Computed values

crystal & functional & remark & log10 of the high-pressure-limit rate constant in s⁻¹ at 200 °C & log10 of the high-pressure-limit rate constant in s⁻¹ at 300 °C & log10 of the high-pressure-limit rate constant in s⁻¹ at 400 °C \\
\hline
gas-phase reaction Hf(OMe)4 → HfH(OMe)3 + HCHO & transition-state theory on ωB97M(2)//PBE0-D3(BJ) & not checked against measurements; the saddle lies below the separated products & -11.3 & -6.8 & -3.6 \\
gas-phase reaction Li(OtBu) → Li(OH) + Me2C=CH2 & transition-state theory on CCSD(T)//PBE0-D3(BJ) & not checked against measurements & -13.5 & -8.7 & -5.3 \\
the gas-phase reaction SiH3Et → SiH4 + C2H4 & transition-state theory on ωB97M-V//PBE0-D3(BJ) & not checked against measurements & -24.2 & -17.7 & -13.2 \\
gas-phase reaction InMe2(OMe) → InHMe2 + HCHO & transition-state theory on ωB97M(2)//PBE0-D3(BJ) & not checked against measurements; the saddle lies below the separated products & -1.5 & 1.1 & 2.9 \\
the gas-phase reaction BCl2(NiPr2) → BHCl2 + iPrN=CMe2 & transition-state theory on r2SCAN-D4//PBE0-D3(BJ) & not checked against measurements & -8.1 & -4.3 & -1.6 \\
gas-phase reaction SiH3(SH) → SiH2 + H2S & transition-state theory on r2SCAN-D4//PBE0-D3(BJ) & not checked against measurements; the saddle lies below the separated products & -15.4 & -9.7 & -5.8 \\
gas-phase reaction SnH3Br → SnH2 + HBr & transition-state theory on ωB97M-V//PBE0-D3(BJ) & not checked against measurements & -8.2 & -4.3 & -1.6 \\
gas-phase reaction Ta(NEt)(OiPr)3 → Ta(NEt)H(OiPr)2 + Me2CO & transition-state theory on PBE0-D3(BJ) & not checked against measurements; the saddle lies below the separated products & -7.8 & -4.1 & -1.4 \\
gas-phase reaction MoO2HCl → MoO2 + HCl & transition-state theory on r2SCAN-D4//PBE0-D3(BJ) & not checked against measurements; the saddle lies below the separated products; the products need a change of spin & -17.6 & -11.5 & -7.2 \\
gas-phase reaction ZnH(OEt) → ZnH2 + MeCHO & transition-state theory on CCSD(T)//PBE0-D3(BJ) & not checked against measurements & -2.7 & 0.1 & 2.1 \\
the gas-phase reaction GaH2(OMe) → GaH + MeOH & transition-state theory on PBE0-D3(BJ) & not checked against measurements & -11.0 & -6.6 & -3.6 \\
gas-phase reaction GaH2(OEt) → GaH2(OH) + C2H4 & transition-state theory on PBE0-D3(BJ) & not checked against measurements & -15.3 & -10.3 & -6.7 \\
gas-phase reaction Zr(OMe)3(OtBu) → Zr(OH)(OMe)3 + Me2C=CH2 & transition-state theory on CCSD(T)//PBE0-D3(BJ) & not checked against measurements & -15.7 & -10.6 & -6.9 \\
gas-phase reaction Lu(OMe)3 → LuH(OMe)2 + HCHO & transition-state theory on ωB97M-V//PBE0-D3(BJ) & not checked against measurements; the saddle lies below the separated products & -9.7 & -4.8 & -1.4 \\
the gas-phase reaction GeH3(OiPr) → GeH2 + iPrOH & transition-state theory on r2SCAN-D4//PBE0-D3(BJ) & not checked against measurements & -10.4 & -6.3 & -3.3 \\
gas-phase reaction Te(OEt)2 → Te(OH)(OEt) + C2H4 & transition-state theory on PBE0-D3(BJ) & not checked against measurements & -12.2 & -7.6 & -4.3 \\
gas-phase reaction ZnHBr → Zn + HBr & transition-state theory on CCSD(T)//PBE0-D3(BJ) & not checked against measurements & -15.9 & -10.6 & -6.9 \\
gas-phase reaction GeH3(OEt) → GeH4 + MeCHO & transition-state theory on CCSD(T)//PBE0-D3(BJ) & not checked against measurements & -17.2 & -11.9 & -8.1 \\
the gas-phase reaction AsH2(OH) → AsH + H2O & transition-state theory on CCSD(T)//PBE0-D3(BJ) & not checked against measurements; the products need a change of spin & -10.4 & -6.2 & -3.3 \\
the gas-phase reaction Cu(OiPr) → Cu(OH) + propene & transition-state theory on ωB97M-V & not checked against measurements & -12.3 & -7.7 & -4.4 \\
gas-phase reaction BiH2I → BiH + HI & transition-state theory on ωB97M-V & not checked against measurements; spin-contaminated; the products need a change of spin & -0.7 & 1.9 & 3.7 \\
gas-phase reaction Te(OtBu)2 → Te(OH)(OtBu) + Me2C=CH2 & transition-state theory on r2SCAN-D4//PBE0-D3(BJ) & not checked against measurements & -6.6 & -2.9 & -0.4 \\
the gas-phase reaction Zr(OMe)3(OiPr) → Zr(OH)(OMe)3 + propene & transition-state theory on ωB97M(2)//PBE0-D3(BJ) & not checked against measurements & -16.2 & -11.0 & -7.3 \\
the gas-phase reaction SiF3(NEtMe) → SiF3(NHMe) + C2H4 & transition-state theory on r2SCAN-D4//PBE0-D3(BJ) & not checked against measurements & -18.4 & -12.8 & -8.8 \\